PBEsol run on orthorhombic Ti4Zr4BiSb3 (space group No. 38) (remark: doubtful: the cell and its end members may not have kept one structure) finished: energy of mixing from TiZrBi and TiZrSb in the I4/mmm structure = 3.126 meV/atom
SOGGA run on orthorhombic Ti4Zr4Bi3Sb (space group No. 38) (remark: doubtful: the cell and its end members may not have kept one structure) finished: energy of mixing from TiZrBi and TiZrSb in the I4/mmm structure = 2.982 meV/atom